DFT results

- CdSe (R3m): N12 Hill-averaged shear modulus G_H 15.94 GPa, isotropic Young's modulus in the Voigt–Reuss–Hill (VRH) scheme 43.08 GPa, elastic stiffness constant C11 73.23 GPa, elastic stiffness constant C12 39.14 GPa, elastic stiffness constant C13 32.39 GPa; vs observed: CdSe (P63mc): shear modulus = 15.3 GPa, Young's modulus = 50 GPa
- Mg-Mn-Cu-Al compound MgMnCu4Al2 (P4/mmm): PET-OMat-S (machine-learned potential) (remark: not the ground state) Hill-averaged shear modulus G_H 43.69 GPa, isotropic Young's modulus in the Voigt–Reuss–Hill (VRH) scheme 115.3 GPa, elastic stiffness constant C11 198.8 GPa, elastic stiffness constant C12 21.72 GPa, elastic stiffness constant C13 98.47 GPa, elastic stiffness constant C33 126.1 GPa
- BaMg4GeSi2 (P4/mmm): SevenNet-0 (machine-learned potential) Hill-averaged shear modulus G_H 20.73 GPa, isotropic Young's modulus in the Voigt–Reuss–Hill (VRH) scheme 54.41 GPa, elastic stiffness constant C11 81.10 GPa, elastic stiffness constant C12 28.46 GPa, elastic stiffness constant C13 34.72 GPa, elastic stiffness constant C33 77.06 GPa
- TaMo8 (I4/mmm): SevenNet-0 (machine-learned potential) Hill-averaged shear modulus G_H 31.39 GPa, isotropic Young's modulus in the Voigt–Reuss–Hill (VRH) scheme 90.16 GPa, elastic stiffness constant C11 288.1 GPa, elastic stiffness constant C12 203.9 GPa, elastic stiffness constant C13 207.8 GPa, elastic stiffness constant C33 309.4 GPa
- V6CrGe (P3): PET-OMat-S (machine-learned potential) Hill-averaged shear modulus G_H 77.97 GPa, isotropic Young's modulus in the Voigt–Reuss–Hill (VRH) scheme 205.2 GPa, highest phonon frequency at q = 0 for the cell used in the calculation 314.9 cm⁻¹, relative energy E_rel (reference: Pm-3 ordering) -23.36 meV per atom, isotropic Poisson ratio (VRH) 0.316, polycrystalline longitudinal sound velocity 6.555 km s⁻¹
- Co-Ag-Cu compound CoAg2Cu (P4/mmm): EAM (force field) Hill-averaged shear modulus G_H 43.16 GPa, isotropic Young's modulus in the Voigt–Reuss–Hill (VRH) scheme 117.0 GPa, elastic stiffness constant C11 206.3 GPa, elastic stiffness constant C12 81.14 GPa, elastic stiffness constant C13 120.3 GPa, elastic stiffness constant C33 158.3 GPa
- Co6TiSi4 (P-6m2): PET-OMat-S (machine-learned potential) Hill-averaged shear modulus G_H 103.3 GPa, isotropic Young's modulus in the Voigt–Reuss–Hill (VRH) scheme 265.4 GPa, elastic stiffness constant C11 326.3 GPa, elastic stiffness constant C12 140.1 GPa, elastic stiffness constant C13 146.8 GPa, elastic stiffness constant C33 325.3 GPa
- Mg2Hf2Zr (I4/mmm): PET-OMat-S (machine-learned potential) Hill-averaged shear modulus G_H 34.00 GPa, isotropic Young's modulus in the Voigt–Reuss–Hill (VRH) scheme 87.10 GPa, elastic stiffness constant C11 126.1 GPa, elastic stiffness constant C12 22.04 GPa, elastic stiffness constant C13 56.75 GPa, elastic stiffness constant C33 76.64 GPa